crystal, symmetry, case, theory, theoretical Eg [eV], experiment
weberite-type La3NbO7, No. 62, -2.4% biaxial strain in the (100) plane, GW (G0W0 from r2SCAN), 4.62, unstrained La3NbO7 (phase not stated): band gap = 3.9 eV (powder)
Fe4CoBi4, No. 87, -, SOGGA, 0.00, -
CeNiMg, No. 189, -, DFT-HSE06, 0.00, -
cubic SrNbO3, -, at 10 GPa, DFT-PBEsol, 0.00, -